Calculated properties

crystal & symmetry & theory & conduction-band effective mass [mₑ] \\
\hline
PbCsI$_2$Br perovskite & P4/mmm & PBE & 0.18 \\
hexagonal Cs$_6$ZnSe$_4$ & P6$_3$mc, #186 & PBEsol & 0.27 \\